Computed values

2H-Au by DFT-PBE (remark: doubtful) -> density of electronic states g(E) within roughly 0.4 eV on either side of the Fermi level 0.313 states/eV per atom
GaIn₂K (F4̄3m) by PW91 (remark: doubtful: it includes the strain energy of another functional's geometry) -> ΔE_mix vs. Fm3̄m KIn₃ and Fm3̄m KGa₃ -5.170 meV atom⁻¹
TiAl3-type Ga₃Nb (100), film thickness 3.8 Å by PET-OMAD-S (machine-learned potential) -> surface formation energy 1.66 J m-2
Zn6P3Br2Cl (P31m) by DFT-HSE06 -> calculated VBM–CBM gap 0.65 eV
AuPd₂ (Immm), neutral Au vacancy, 27-site supercell, μ_Au at the Au-rich limit by PET-MAD-S 1.6 (machine-learned potential) -> E_form 1.60 eV
AlGa3P4 (P-43m) by PBEsol+D3 (remark: doubtful: it includes the strain energy of another functional's geometry) -> ΔE_mix vs. F4̄3m AlP and F4̄3m GaP 3.267 meV atom⁻¹
Mg2CuZnO4 (Pmmm) by DFT-PBEsol -> average volume per atom 9.4 Å^3/atom
GaAs, neutral As antisite on the Ga site, 32-site supercell, μ_Ga at the Ga-rich limit by MACE-MPA-0+D3(BJ) (machine-learned potential) -> E_form 2.30 eV
Ga₆P₅As (P3m1), neutral As vacancy, supercell of 48 atoms by DFT-PBEsol -> mean outward relaxation of the nearest neighbours around the defect -0.219 Å, largest displacement of a host atom 0.242 Å
ordered AlAs₀.₇₅P₀.₂₅ (Pm) by DFT-HSE06 -> calculated VBM–CBM gap 2.03 eV
GaSc₂N₃, (101̄0) surface slab, film thickness ~8 Å, {211}-oriented with respect to the parent cubic axes, Y in place of the outermost Sc by DFT-PBEsol -> average nearest-neighbor distance ⟨d_NN⟩ 2.021 Å, vertical distance between the top and bottom atoms 7.766 Å, nearest-neighbour separation between a substitutional atom and the host film 2.195 Å
delafossite CoPtO₂ (112̄0), film thickness 8.4 Å by DFT-PBEsol -> work function Φ 4.73 eV
rhombohedral GeSe (R3m) by PET-OMAD-S (machine-learned potential) (remark: doubtful: it includes the strain energy of another functional's geometry) -> formation energy per atom -0.25 eV atom⁻¹ [measured: GeSe (Pnma): formation enthalpy = -50.3 kJ/mol (298.15 K)]
PtPdTe₂ (001) (C2/m), film thickness 13.6 Å by PET-OMAD-S (machine-learned potential) -> surface formation energy 0.89 J m-2
ordered In₀.₅Ga₀.₅S (R3m), atomically thin sheet, 1L by PBE+D4 (remark: doubtful) -> IP 6.53 eV
CuPt-ordered In₀.₅Ga₀.₅Sb (112̄0), film thickness 8.9 Å by DFT (LDA) -> average nearest-neighbor distance ⟨d_NN⟩ 2.655 Å, film thickness (nucleus to nucleus) 7.540 Å, min. internuclear distance 2.604 Å